Computed values

formula; system; method; remark; initial-state O 1s binding-energy shift (relative to its element's mean in the defect-free film) [eV]; initial-state O 1s binding-energy shift (relative to the same atom without the defect) [eV]
amorphous InGaZnO4 of low density (5.24 g/cm³); "O atom (bonded to 1 In, 1 Ga and 1 Zn; 3.82 Å from the defect) at interstitial H (charge +1; as a hydroxyl; nearest metals Ga at 2.4 Å, Zn at 2.7 Å, Zn at 2.9 Å, Zn at 2.9 Å and Ga at 3.1 Å)"; r2SCAN meta-GGA; "not checked against measurements; a learned potential made the glass; without the cell's charged background, about 0.2 eV higher per unit of positive charge; with the core hole its sign may differ"; 0.02; 0.18